| crystal | symmetry | method | remark | result |
|---|---|---|---|---|
| CaAgPb2 | P4/nmm | WC | doubtful | electronic density of states near the Fermi level (within about 0.2 eV) 0.544 states/eV per atom |
| RhTaBaO$_6$ | P312, trigonal | r2SCAN | - | total magnetic moment per atom 0.22 Bohr magnetons per atom |